When monoclinic Na8CdSb3 in Cm (close pair) is calculated with GGA-PBEsol, the minimum distance between the two cadmium atoms is 3.519 Å.